Simulation summary

HSE06 hybrid DFT predicts that a neutral Ba vacancy defect in Ba2SrAu6 (P-31m) (supercell of 27 atoms) (remark: doubtful: the average over energy may be far from the value at the Fermi level itself, and can even change the other way) has an electronic density of states near the Fermi level (within about 0.4 eV) of 0.249 states/eV per atom. HSE06 hybrid DFT gives a neutral B vacancy in MgRh3B (Pm-3m) (35-atom cell) an electronic density of states near the Fermi level (within about 0.4 eV) of 0.623 states/eV per atom. DFT-LDA gives a neutral Ni vacancy in ScNi2P2 (I4/mmm) (25-atom cell) an electronic density of states near the Fermi level (within about 0.4 eV) of 0.359 states/eV per atom. r²SCAN+SOC predicts that In substituting for Pb in La3PbC (R-3m) (1 in 7) has an electronic density of states near the Fermi level (within about 0.4 eV) of 0.491 states/eV per atom.